At the r2SCAN+rVV10 with HSE06 band edges level, P-3m1 HfS2(0001) on F-43m BeTe(110) shows a valence band offset Ev(HfS2) − Ev(BeTe) of -1.22 eV and a conduction band offset Ec(HfS2) − Ec(BeTe) of -1.76 eV.
According to r2SCAN+rVV10 with HSE06 band edges, KZnF3 (100) deposited on Ge (100) has a valence band offset Ev(KZnF3) − Ev(Ge) of -4.12 eV and a conduction band offset Ec(KZnF3) − Ec(Ge) of 1.59 eV.
At the r2SCAN+rVV10 with HSE06 band edges level, SnO (001) deposited on SiSe2 (010) shows a valence band offset Ev(SnO) − Ev(SiSe2) of 1.88 eV and a conduction band offset Ec(SnO) − Ec(SiSe2) of -0.537 eV.
At the r2SCAN+rVV10 with HSE06 band edges level, Y2SiO5 (10-1) deposited on Ge (111) shows a valence band offset Ev(Y2SiO5) − Ev(Ge) of -3.49 eV and a conduction band offset Ec(Y2SiO5) − Ec(Ge) of 2.40 eV.
At the r2SCAN+rVV10 with HSE06 band edges level, Cu2MgSiS4 (010) deposited on BeSe (111)A shows a valence band offset Ev(Cu2MgSiS4) − Ev(BeSe) of -0.485 eV and a conduction band offset Ec(Cu2MgSiS4) − Ec(BeSe) of -0.713 eV.
According to r2SCAN+rVV10 with HSE06 band edges, I41/a BaAu2O4(100) on 4H SiC(10-10) has a valence band offset Ev(BaAu2O4) − Ev(SiC) of -0.700 eV and a conduction band offset Ec(BaAu2O4) − Ec(SiC) of -0.836 eV.
According to r2SCAN+rVV10 with HSE06 band edges, LaInO3 (110) deposited on WSe2 (0001) has a valence band offset Ev(LaInO3) − Ev(WSe2) of -1.70 eV and a conduction band offset Ec(LaInO3) − Ec(WSe2) of 1.23 eV.
At the r2SCAN+rVV10 with HSE06 band edges level, RbLuSe2 (10-14) deposited on YTaO4 (001) shows a valence band offset Ev(RbLuSe2) − Ev(YTaO4) of 2.96 eV and a conduction band offset Ec(RbLuSe2) − Ec(YTaO4) of -0.0170 eV.
At the r2SCAN+rVV10 with HSE06 band edges level, F-43m GaAs(110) on C2/c ZrMo2O8(001) shows a valence band offset Ev(GaAs) − Ev(ZrMo2O8) of 4.02 eV and a conduction band offset Ec(GaAs) − Ec(ZrMo2O8) of 0.993 eV.
According to r2SCAN+rVV10 with HSE06 band edges, PbS (110) deposited on Cu2HgSiTe4 (110), lattice match 3 has a valence band offset Ev(PbS) − Ev(Cu2HgSiTe4) of 0.412 eV and a conduction band offset Ec(PbS) − Ec(Cu2HgSiTe4) of 0.162 eV.
According to r2SCAN+rVV10 with HSE06 band edges, Ba2ZrO4 (001) deposited on NaF (100) has a valence band offset Ev(Ba2ZrO4) − Ev(NaF) of 3.75 eV and a conduction band offset Ec(Ba2ZrO4) − Ec(NaF) of -0.477 eV.
According to r2SCAN+rVV10 with HSE06 band edges, CaCO3 (0001) deposited on WSe2 (0001) has a valence band offset Ev(CaCO3) − Ev(WSe2) of -1.93 eV and a conduction band offset Ec(CaCO3) − Ec(WSe2) of 3.78 eV.
According to r2SCAN+rVV10 with HSE06 band edges, MnS (100) deposited on AgAlTe2 (110) has a valence band offset Ev(MnS) − Ev(AgAlTe2) of -0.333 eV and a conduction band offset Ec(MnS) − Ec(AgAlTe2) of 0.524 eV.
At the r2SCAN+rVV10 with HSE06 band edges level, AgCu2PS4 (110) deposited on Sr2NBr (10-11) shows a valence band offset Ev(AgCu2PS4) − Ev(Sr2NBr) of -0.422 eV and a conduction band offset Ec(AgCu2PS4) − Ec(Sr2NBr) of -0.807 eV.
According to r2SCAN+rVV10 with HSE06 band edges, R3m GeTe(11-20) on P3221 SiO2(01-11) has a valence band offset Ev(GeTe) − Ev(SiO2) of 4.23 eV and a conduction band offset Ec(GeTe) − Ec(SiO2) of -2.93 eV.
According to r2SCAN+rVV10 with HSE06 band edges, CdCN2 (11-20) deposited on ThSiO4 (100), lattice match 2 has a valence band offset Ev(CdCN2) − Ev(ThSiO4) of 2.00 eV and a conduction band offset Ec(CdCN2) − Ec(ThSiO4) of -1.21 eV.